First-principles data

crystal  symmetry  method  remark  result
tetragonal ScCuSe₂  #113  evGW0@r2SCAN  -  theoretical bandgap energy 1.73 eV
AlBP2  P-4m2  PBEsol on HSE06 bands with spin–orbit coupling  doubtful  isotropically averaged hole mobility (T = 300 K) 466.4 cm² V⁻¹ s⁻¹; hole mobility along the c axis at 300 K 452.7 cm² V⁻¹ s⁻¹
tetragonal AuO  #131  DFT-PBEsol  -  volume per atom 14.9 Å³ per atom
tetragonal YPd₄CuGa₂  #123  PET-OMAD-S (machine-learned potential)  -  formation energy per atom -0.63 eV per atom